{"formula": "Li2Nb2Se3S", "sg": "P3m1", "xc": "HSE", "calculated smallest direct gap [eV]": 1.508}